Simulation summary

formula & symmetry & system & method & remark & result \\
\hline
wurtzite ZnO & - & O-site vacancy neighboring a N dopant on an O site, in its lowest form at each charge & r²SCAN & its two charges lie on unlike sites or axes; not checked against measurements & (1+/1-) transition level above the valence band 1.08 eV; linear pressure coefficient of ε(+1/-1) − E_VBM -64 meV/GPa; d[EC − ε(+1/-1)]/dP 75 meV/GPa \\
vanadium incorporated in place of platinum in a single 1T-PtSe₂ layer in vacuum & - & - & HSE & such values missed their lab check & (1+/0) donor level above the valence band -0.02 eV; (1+/0) donor level below the conduction band 2.00 eV; CTL (+1/0) w.r.t. vacuum -6.16 eV; (0/1-) acceptor level above the valence band 0.91 eV; (0/1-) acceptor level below the conduction band 1.07 eV; CTL (0/-1) w.r.t. vacuum -5.22 eV \\
HfZrO₄ & P-1, No. 2 & Y dopant on a Zr site, an ordered alloy & DD-RSH-CAM & this method missed its lab check & (1+/1-) transition level above the valence band 1.57 eV; (1+/1-) transition level below the conduction band 4.94 eV \\
4H-SiC & - & interstitial H neighboring a P dopant on a Si site, on the hexagonal site of Si, net spin 0 μB at charge +2 and 1 μB at charge +1, in a metastable form at charge +2 & HSE & one charge is never the lowest (negative U); the pair isn't bound at some charges & (2+/1+) double donor level above the valence band 1.67 eV; (2+/1+) double donor level below the conduction band 1.47 eV \\